Computed values

With optB88-vdW//rev-vdW-DF2, we obtain for Co/Si-terminated CoSi2(110): SiI3OC(CH3)(CHC(CH3)(O))* -> SiI2OC(CH3)(CHC(CH3)(O))* + I* (remark: the same calculation in rev-vdW-DF2 missed its lab check; a lower, chelated state may have been missed; the saddle has no imaginary mode on a rigid slab) an E_TS − E_IS, with the adsorbed reactant as initial state of 0.20 eV.

With HISS, we obtain for Cl on O's site in amorphous InGaZnO4 (cooled at 270 K/ps) (at an O site originally bonded to Ga at 1.90 Å, Ga at 2.04 Å, In at 2.12 Å, In at 2.30 Å) (remark: a learned potential made the glass; not checked against measurements; one site in one model; includes a lasting rearrangement of the glass) a Fermi level, counted upwards from the conduction band minimum, at which the ion takes two electrons and parts into a neutral O vacancy and a distant ion (charge +1) of 0.10 eV.